Calculations on zircon-type ScPO4 (I41/amd) (+0.8% uniaxial strain along [100]) with r²SCAN (remark: doubtful) yield a harmonic average of the effective mass of holes over crystal directions of 2.507 m0.

With DFT-LDA, we obtain for orthorhombic Ta2WVS8 (Imm2, no. 44) (under 1 GPa pressure) a mean atomic volume of 17 Å³ per atom.

With r²SCAN, we obtain for orthorhombic Pt2Ni3TiAl6 (Amm2, no. 38) (uniaxial strain ∥ [100]: +2.25%) (remark: doubtful: the average over energy may be far from the value at the Fermi level itself, and can even change the other way) a mean density of states in a window of roughly ±0.4 eV centred on E_F of 0.434 states/eV per atom.

Calculations on Mo3ReSe4Te4 (Pm) with rev-vdW-DF2 yield a mean atomic volume of 23 Å³ per atom.

With SevenNet-l3i5 (machine-learned potential), we obtain for monoclinic Lu2SSe2 (C2/m, no. 12) (Immm ordering) a mean atomic volume of 26 Å³ per atom.

With HISS, we obtain for triclinic C9H6AuClN3PS3 (P-1, no. 2) a theoretical smallest direct gap of 4.565 eV.

With DFT-LDA, we obtain for Cu3Bi (I4/mmm) a mean density of states in a window of roughly ±0.2 eV centred on E_F of 0.325 states/eV per atom and a mean Fermi velocity ⟨v_F⟩ of 9.125 10⁵ m/s.

Calculations on GeTe (Pm-3m) with WC yield a mean density of states in a window of roughly ±0.2 eV centred on E_F of 0.626 states/eV per atom and a mean Fermi velocity ⟨v_F⟩ of 9.896 10⁵ m/s.

With r²SCAN+rVV10, we obtain for monoclinic MoSeTe (Cm, no. 8) a harmonic average of the effective mass of holes over crystal directions of 1.180 m0.

Calculations on Ru2CoAl4 (P4/mmm) with HSE yield a second-order elastic constant C33 of 315.7 GPa, a second-order elastic constant C44 of 82.23 GPa, a ν_VRH of 0.272, an aggregate compressional wave velocity V_P of 6.907 km s⁻¹, a shear sound speed (polycrystalline) of 3.863 km s⁻¹ and a Debye temperature (elastic) of 532.3 K.

With LAK, we obtain for BAl3As2P2 (Pm) a theoretical smallest direct gap of 1.361 eV.

Calculations on monoclinic Y2CuAgSe4 (Pm, no. 6) ((001) biaxial strain, ε_∥ = +2.4%, ε_⊥ = 0) with GGA-PBEsol (remark: doubtful) yield an electron effective mass m* of 0.20 m0.